Computed values

SevenNet-l3i5 (machine-learned potential) predicts that MnAu4 in C2/m (remark: not the ground state) has a volume of 17.3 Å³/atom.
SevenNet-l3i5 (machine-learned potential) predicts that Ti2RhPtSi2 in P-6m2 (remark: doubtful: it relaxed to a cell whose proportions differ from the given one's by over 8%) has a shear modulus (Hill average) of 42.99 GPa, a Young's modulus (Hill average) of 119.3 GPa, an elastic constant C11 of 267.5 GPa, an elastic constant C12 of 195.4 GPa, an elastic constant C13 of 138.0 GPa and an elastic constant C33 of 182.8 GPa.
GGA-PBEsol gives W3TiN4 in P3m1 a calculated band gap of 0.00 eV.
GGA-PBEsol gives wolframite-type NiMoO4 in P2/c (ε_[100] = -1.2%, uniaxial) (remark: not the ground state) a net moment of 0.33 μB/atom.
GGA-PBEsol gives Ba3VSe5 in I4/mcm a bulk modulus of 38 GPa.
r²SCAN gives RhTeS2 in C2/m ((001)-plane biaxial strain: +2.4%) (remark: without LO-TO splitting) a top optical phonon of 352 cm-1.
GGA-PBEsol predicts that RbBaHgAs in F-43m (remark: without LO-TO splitting) has a top optical phonon of 104 cm-1.
r²SCAN+SOC gives HfTaC2 in Pmmn a volume of 11.7 Å³/atom.